Calculations on Pt substituting for Al in PdAl2 [Fm-3m] (1 in 32) with PET-OMat-S (machine-learned potential) yield a substitution energy E_sub of 0.22 eV.